amorphous InZnO_x (In/Zn = 1/5), Zn atom (bonded to 4 O; 3.57 Å from the defect) at interstitial H (charge -1; as H on metal; nearest metals Zn at 1.7 Å, In at 1.9 Å, Zn at 2.7 Å, Zn at 2.8 Å and Zn at 3.0 Å) by LAK on r2SCAN geometries (remark: such values missed their lab check; a learned potential made the glass; usually not the lowest form at this charge; includes a lasting rearrangement of the glass) → zinc-67 quadrupolar coupling C_Q 31.7 MHz